DFT results

## pristine Cu(111), reacted ClF (split into F (on Cu) and Cl (on Cu)), at a coverage of 1.14/nm²
r2SCAN on r2SCAN+rVV10 geometries results
remark: other products may be lower
work function with the adsorbate: 5.13 eV

## bare Ir(111), adsorbed product of the step SiH2Cl* → SiH2* + Cl* (earlier: SiH2Cl2 dissociates at its bond to Cl), coverage 0.98 per nm²
r2SCAN on r2SCAN+rVV10 geometries results
remark: one H had left the Si atom beforehand, which the equation doesn't show; the product may have lower forms
work function with the adsorbate: 4.92 eV